DFT results

According to HSE06 on r²SCAN geometries, GaAlAs2:Si (P-4m2, [Si] = 6.8×10²⁰ cm⁻³, 6.25% of Ga sites) (ordered alloy, periodic array of neutral dopants, at the undoped r2SCAN lattice, no spin-orbit coupling) (remark: not checked against measurements) has a ΔE of the lowest split CBM level (doped minus undoped) of -0.283 eV, a CB-edge spectral weight in the lowest split level of 33 %, a doping-induced shift of the second-lowest level of the split conduction band edge of -0.078 eV, a spectral weight carried by the second-lowest level arising from the conduction-band-edge splitting of 46 %, a shift ΔE of the third-lowest CBM-derived level upon doping of 0.003 eV and a spectral weight of the third-lowest level of the split bottom of the conduction band of 14 %.